WSi2O6(110) in C2/c, top layer O, then WO
functional: r2SCAN+U
outer atoms move out from slab middle (O): 0.04 Å

BaAl2O(BO3)2(01-12) in R32, top layer B, then O
functional: r²SCAN
outer atoms move out from slab middle (B): -0.70 Å

YPdSi(001) in Pmmn, top layer Pd, then Si
functional: r²SCAN
outer atoms move out from slab middle (Pd): -0.23 Å

bismuthinite (Bi2S3), (101)-oriented surface, top layer S, then S
functional: r2SCAN+rVV10
outer atoms move out from slab middle (S): -1.10 Å

strontium vanadate fluorapatite (Sr5V3O12F), (0001)-oriented surface, top layer a half layer of Sr, then 3 O
functional: r²SCAN
outer atoms move out from slab middle (Sr): -0.34 Å

SrAg2Ge2(001) in I4/mmm, top layer a half layer of Ag, then Ge
functional: r²SCAN
outer atoms move out from slab middle (Ag): -0.39 Å

SrS3(001) in P-421m, top layer 2 S, then S
functional: r²SCAN
outer atoms move out from slab middle (S): -0.11 Å

TaO2(100) in P21/c, top layer O, then Ta
functional: r²SCAN
outer atoms move out from slab middle (O): -0.09 Å